With HISS+SOC, we obtain for a sheet of La2PbI2 [P-3m1] (1 layer) a computed minimum vertical band gap of 0.764 eV and a directionally averaged hole effective mass (harmonic mean) of 0.348 m_0.